DFT results

HSE06-D3(BJ)//r2SCAN+rVV10 run on alpha-cristobalite SiO2 (101) surface, single silanol coverage 4.9 /nm², reaction O-W(NtBu)2(NMe2)* + O3 → O-W(NtBu)2(NMeCH2-OOOH)* (oxidant's insertion; following O-H* + W(NtBu)2(NMe2)2 → O-W(NtBu)2(NMe2)* + HNMe2; the grafted W is bonded to one O of the surface), 1.63 nm² surface cell (remark: not checked against measurements; an electron probably moves on adsorption; the surface has already gained unpaired spins) finished: reactant adsorption energy (negative if bound) = -0.57 eV